[HSE06 hybrid DFT] TmSb in Fm-3m, No. 225, positive charge carriers (holes): 300 K Seebeck coefficient when doped to 1e+18 carriers per cubic centimeter = -5 μV/K, 300 K Seebeck coefficient when doped to 1e+19 carriers per cubic centimeter = -5 μV/K, 300 K Seebeck coefficient when doped to 1e+20 carriers per cubic centimeter = -4 μV/K, 300 K Seebeck coefficient when doped to 1e+21 carriers per cubic centimeter = 4 μV/K
[r2SCAN+rVV10] MgAl₂Te₄ in I-4, No. 82: NN Al–Te separation = 2.63 Å, NN Mg–Te separation = 2.80 Å
[r2SCAN meta-GGA] YPdAl4Ge2 in R-3m: ρ (I ∥ a) at 300 K = 15 μΩ·cm, electrical resistivity along the c axis at 300 K = 40 μΩ·cm
[r2SCAN+U] goethite (FeO(OH)), T = 600 K: a-axis lattice thermal conductivity of a single 100 nm grain = 3.5 W m-1 K-1, single-grain lattice thermal conductivity κ_l (b axis, 100 nm grain) = 7.2 W m-1 K-1, phonon thermal conductivity in the c direction inside one 100 nm grain = 3.6 W m-1 K-1
[r2SCAN+rVV10] Ba2SiTe2S2 in P21/m: highest lattice vibrational frequency = 527 cm^-1, highest Γ-point LO phonon wavenumber = 527 cm^-1, average phonon wavenumber = 166 cm^-1, Θ_D from the first moment of the phonon DOS = 318 K, maximum phonon gap = 81 cm^-1, zero-point energy = 30.9 meV atom⁻¹
[HSE06 hybrid DFT] YRuGa₃ in Pm-3m, No. 221, Y 3d5/2 core level: binding energy relative to the Fermi level = 154.74 eV
[r2SCAN meta-GGA] Ca(NH₂)₂ in P2₁/c, No. 14: enthalpy of formation = -0.68 eV atom⁻¹ [lab value: Ca(NH2)2 (I41/amd): formation enthalpy -384 kJ/mol]
[r2SCAN meta-GGA] RuBe₂ in P6₃/mmc, No. 194: per cent change in a-axis length for a unit-cell volume change of 1 per cent = 0.33, relative change in cell parameter c (%) for a relative volume change of 1% = 0.34
[r2SCAN+SOC] BaGeTeO₆ in P312, No. 149, positive charge carriers (holes): 900 K Seebeck coefficient when doped to 1e+18 carriers per cubic centimeter = 876 μV/K, 900 K Seebeck coefficient when doped to 1e+19 carriers per cubic centimeter = 677 μV/K, 900 K Seebeck coefficient when doped to 1e+20 carriers per cubic centimeter = 479 μV/K, 900 K Seebeck coefficient when doped to 1e+21 carriers per cubic centimeter = 281 μV/K
[r2SCAN meta-GGA] ordered CuAlTe₀.₅S₁.₅ in C2, No. 5, T = 600 K: median mean free path of heat-carrying phonons = 71 nm, v_median of heat-carrying phonons = 2.8 km s⁻¹, τ_median of heat-conducting phonons = 24 ps
[r2SCAN meta-GGA] Nb₄B₃C₂ in Cmcm, No. 63: highest lattice vibrational frequency = 776 cm^-1, average phonon wavenumber = 425 cm^-1, Θ_D from the first moment of the phonon DOS = 816 K, maximum phonon gap = 134 cm^-1, zero-point energy = 79.1 meV atom⁻¹, specific heat c_v at 298 K = 0.366 J/g·K
[r2SCAN+U] Sr₆InCr(BO₃)₆ in R-3, No. 148, T = 300 K: phonon frequency at which cumulative κ_lat reaches 50% of the total = 57 cm^-1, phonon frequency at which cumulative κ_lat reaches 90% of the total = 137 cm^-1